Q: What does PET-OMat-S (machine-learned potential) give for PdNi<sub>3</sub>Ge<sub>4</sub> (space group Pm, #6) (at 5 GPa)?
A: The volume is 13.9 Å³ per atom.

Task: estimate the DFT-PBE result for Tl6Sb5Bi (space group P-4m2) (-1% uniaxial strain along [100]).
Answer: density of states within about 0.4 eV of the Fermi level 0.223 states/eV per atom, energy relative to the unstrained cell 0.364 meV/atom and uniaxial stress, positive in tension -0.291 GPa

Task: estimate the DFT (LDA) result for InGa<sub>2</sub>As<sub>3</sub> (space group P3m1, #156) (remark: doubtful).
Answer: elastic constant C44 32.78 GPa, Poisson's ratio (Hill average) 0.276, Vickers hardness (empirical estimate) 5.340 GPa, longitudinal speed of sound in a polycrystal 4.548 km/s, transverse speed of sound in a polycrystal 2.531 km/s and elastic Debye temperature 290.9 K

Q: What does DFT-PBEsol give for MnFe<sub>2</sub>Co<sub>4</sub>Ni<sub>5</sub> (space group Pmmm, #47) (at 4 GPa)?
A: The lattice constant a is 3.469 Å, the lattice constant b is 3.476 Å, the lattice constant c is 10.31 Å, the density is 9.294 g/cm³, the mean distance to the nearest neighbour is 2.436 Å and the shortest distance from Ni to its first shell of neighbours is 2.433 Å.